Calculated properties

With HSE, we obtain for KLuGeSe₃ (P2₁/m) a theoretical Eg (direct) of 1.61 eV and a theoretical SOC-corrected band gap of 1.50 eV.

Calculations on Rb₂NpI₂Br₄ (C2/m) with HSE yield a theoretical Eg (direct) of 2.80 eV.

With r²SCAN, we obtain for Ni₃Pt₂ (I4/mmm) a magnetisation μ0M of 0.54 T and a spin polarization ratio at the Fermi level of -67 %.

With r²SCAN, we obtain for HfNiGe₂ (P4/nmm) a N_5d(EF) of Hf in states/(eV·Hf atom) of 0.64, a N_3d(EF) of Ni in states/(eV·Ni atom) of 0.85, a N_4s(EF) of Ge in states/(eV·Ge atom) of 0.028 and a N_4p(EF) of Ge in states/(eV·Ge atom) of 0.24.

With r²SCAN, we obtain for Pr₂Zn₃Ge₆ (Cmcm) an average net Bader charge per Pr atom of 1.49 e, an average net Bader charge per Zn atom of 0.11 e and an average net Bader charge per Ge atom of -0.55 e.

Calculations on ScHf₅Ru₄ (P4/mmm) with r²SCAN yield a zz component of the Sc electric-field-gradient tensor in its principal axis system of 1.95 ×10²¹ V/m², a Sc-site field-gradient asymmetry parameter of 0.00, a Sc NQCC (absolute value) of 10.4 MHz and a highest zero-field quadrupole resonance frequency of the Sc nuclei of 2.22 MHz.

Calculations on AgGa₅Se₈ (C2) with r²SCAN yield a rate of change of the band gap with pressure of 31.3 meV/GPa, a theoretical bandgap volume deformation potential αV of -1.27 eV, a theoretical slope of the minimum direct gap vs. ln(V/V0) of -1.27 eV and a bulk modulus of elasticity of 40.5 GPa.

Calculations on Ca₆ZrSe₈ (Fm-3m) with r2SCAN+rVV10 yield an elastic shear modulus of 32.4 GPa, an E-modulus of 79.2 GPa, a Poisson's ratio of 0.22, a theoretical density of 3.98 g/cc, a bulk modulus of elasticity of 47.8 GPa and a universal anisotropic index of 0.32.

Calculations on C₁₃H₁₂Br₂N₂OZn (P-1) with r2SCAN+rVV10 yield a formation energy relative to the convex hull of 255 meV per atom, an energy of cohesion of 4.81 eV/atom and a theoretical density of 2.05 g/cc.

With r²SCAN, we obtain for Ra(OH)Cl (Pnma) a theoretical Eg^dir (with SOC) of 5.34 eV.

Calculations on Ca₄Sb₂N (I4/mmm) with r2SCAN+rVV10 yield an enthalpy of formation of -1.2 eV/atom.

With r²SCAN, we obtain for Sc4Mg5Hf (P4/mmm) a Drude plasma energy ħΩ_p of 3.10 eV, a Fermi-surface rms average of vF of 2.99 ×10⁵ m/s, a figure of merit ρ0λ of 17.4 ×10⁻¹⁶ Ω m², a minimum plasma frequency of 2.46 eV, a maximum plasma energy ħω_p of 3.37 eV and a ρλ along the most favorable axis of 14.9 ×10⁻¹⁶ Ω m².

Calculations on Hf3CSe3 (P21/m) with r²SCAN yield an average QTAIM atomic volume of Hf of 13.0 Å³, an average QTAIM atomic volume of C of 15.5 Å³ and an average QTAIM atomic volume of Se of 27.2 Å³.

Calculations on SrCa₂Au₄ (Immm) with r²SCAN yield an absorptive part of the interband relative permittivity at 0.5 eV of 37, an absorptive part of the interband relative permittivity at 0.75 eV of 20, an absorptive part of the interband relative permittivity at 1 eV of 17, an absorptive part of the interband relative permittivity at 1.25 eV of 15, an absorptive part of the interband relative permittivity at 1.5 eV of 14 and an absorptive part of the interband relative permittivity at 2 eV of 13.

With r2SCAN+U, we obtain for MgMn₂AsO₄ (C2/c) an occupation n_3d per Mn atom of 5.2, a centroid of the occupied Mn 3d PDOS (EF = 0) of -4.32 eV, an occupation n_4s per As atom of 1.8, a centroid of the occupied As 4s PDOS (EF = 0) of -9.74 eV, an occupation n_4p per As atom of 2.2 and a centroid of the occupied As 4p PDOS (EF = 0) of -4.88 eV.

With r2SCAN+rVV10, we obtain for CsCe2Te6 (Amm2) an occupation n_5p per Cs atom of 6.0, a centroid of the occupied Cs 5p PDOS (EF = 0) of -8.91 eV, an occupation n_5d per Ce atom of 2.2, an occupation n_4f per Ce atom of 1.1, a centroid of the occupied Ce 4f PDOS (EF = 0) of -0.78 eV and an occupation n_5s per Te atom of 1.8.